{"compound": "C5 Si4 Sn1", "space_group": "#156", "system": "-1% uniaxial strain along [1-100]", "method": "DFT (PBE)", "mean strain normal to the load axis [%]": 0.163}
{"compound": "Mg2SnSiO6", "space_group": "R3", "system": "+3% uniaxial strain along [0001]", "method": "DFT (PBEsol)", "mean strain normal to the load axis [%]": -0.432}
{"compound": "Co8 Nb2 Ta1 Ti1", "space_group": "#156", "system": "+1% uniaxial strain along [0001]", "method": "DFT (PBE)", "mean strain normal to the load axis [%]": -0.274}
{"compound": "WFeCu2Sb2", "space_group": "P4mm", "system": "+3% uniaxial strain along [110]", "method": "DFT (PBEsol)", "mean strain normal to the load axis [%]": -0.691}
{"compound": "Ba3 O9 Ta1 Ti2", "space_group": "#123", "system": "+1% uniaxial strain along [110]", "method": "DFT (PBE)", "mean strain normal to the load axis [%]": -0.258}
{"compound": "strontium magnesium niobate", "space_group": "#164", "system": "+0.5% uniaxial strain along [11-20]", "method": "DFT (PBE)", "mean strain normal to the load axis [%]": -0.123}
{"compound": "In2 P2 Sr1", "space_group": "#194", "system": "+1.5% uniaxial strain along [0001]", "method": "DFT (PBEsol)", "mean strain normal to the load axis [%]": -0.324}
{"compound": "Ge1 Si3 W2", "space_group": "#109", "system": "-1% uniaxial strain along [001]", "method": "DFT (r2SCAN)", "mean strain normal to the load axis [%]": 0.176}
{"compound": "sodium niobate", "space_group": "#160", "system": "+1.6% uniaxial strain along [0001]", "method": "DFT (PBEsol)", "mean strain normal to the load axis [%]": -0.426}
{"compound": "Ga1 In1 O6 Sc2", "space_group": "#164", "system": "-0.75% uniaxial strain along [0001]", "method": "DFT (PBE)", "mean strain normal to the load axis [%]": 0.137}
{"compound": "C1 Si3", "space_group": "#160", "system": "-4.5% uniaxial strain along [1-100]", "method": "DFT (PBE)", "mean strain normal to the load axis [%]": 0.566}
{"compound": "Mo1 N2 W1", "space_group": "#194", "system": "+3% uniaxial strain along [1-100]", "method": "DFT (PBEsol)", "mean strain normal to the load axis [%]": -0.751}
{"compound": "Eu2STe", "space_group": "P4/mmm", "system": "+2% uniaxial strain along [001]", "method": "DFT (PBE)", "mean strain normal to the load axis [%]": -0.120}
{"compound": "Al2 La1 Lu1 O6", "space_group": "#121", "system": "-1% uniaxial strain along [110]", "method": "DFT (PBE)", "mean strain normal to the load axis [%]": 0.265}
{"compound": "calcium nitride hydride", "space_group": "#164", "system": "-1% uniaxial strain along [0001]", "method": "DFT (PBEsol)", "mean strain normal to the load axis [%]": 0.018}
{"compound": "Al4 C4 Zr1", "space_group": "#164", "system": "+2% uniaxial strain along [1-100]", "method": "DFT (r2SCAN)", "mean strain normal to the load axis [%]": -0.419}
{"compound": "Cu1 Ge2 O5 Sn1", "space_group": "#156", "system": "-0.75% uniaxial strain along [1-100]", "method": "rev-vdW-DF2", "mean strain normal to the load axis [%]": 0.300}
{"compound": "Al2 In3 P5", "space_group": "#160", "system": "+2.4% uniaxial strain along [0001]", "method": "DFT (PBEsol)", "mean strain normal to the load axis [%]": -0.528}
{"compound": "O8 Ti3 Zr1", "space_group": "#115", "system": "-1.5% uniaxial strain along [001]", "method": "DFT (PBE)", "mean strain normal to the load axis [%]": 0.459}
{"compound": "Ga3Al2As3Sb2", "space_group": "I-4m2", "system": "+1.5% uniaxial strain along [110]", "method": "DFT (PBE)", "mean strain normal to the load axis [%]": -0.444}
{"compound": "Al3 Ni2", "space_group": "#166", "system": "-1% uniaxial strain along [0001]", "method": "DFT (PBE)", "mean strain normal to the load axis [%]": 0.328}
{"compound": "AgCuSn", "space_group": "I4/mmm", "system": "+2% uniaxial strain along [110]", "method": "DFT (r2SCAN)", "mean strain normal to the load axis [%]": -0.630}
{"compound": "wurtzite GaP", "space_group": "P63mc", "system": "+0.5% uniaxial strain along [1-100]", "method": "DFT (PBEsol)", "mean strain normal to the load axis [%]": -0.103}
{"compound": "W4GaAlC2", "space_group": "P-6m2", "system": "-0.5% uniaxial strain along [0001]", "method": "DFT (PBEsol)", "mean strain normal to the load axis [%]": 0.209}